Calculated properties

niobium nickel silicide (NbNiSi) (space group Imm2) by r2SCAN meta-GGA => ρ 7.401 g/cm^3, mean NN distance 2.379 Å, lattice constant a 3.765 Å, b lattice parameter 6.317 Å, c-axis length 6.781 Å, minimum distance from Ni to any other atom 2.226 Å
Ti2Br3ClI2 (space group Pm) by HSE06+D3 => calculated band gap 1.59 eV